Simulation summary

Crystal; Case; Method; Remark; Defect transition level (+3/+1) above E_V of InP [eV]
V_P near the interface of Al2O3 with the In-terminated (001) face of InP; site 2.0 Å inside InP from interface 1, where the upper (001) face of InP, terminated by cations, meets Al2O3, with 4 In nearest neighbours; HISS; "one site in one model; includes a wider rearrangement of the stack; the same calculation in HSE06 missed its lab check"; 0.14